[r²SCAN+rVV10] ReAsS (space group #31): enthalpy of formation = -0.34 eV per atom
[r2SCAN] AuCu3KTe2 (space group #129): K_0 = 38 GPa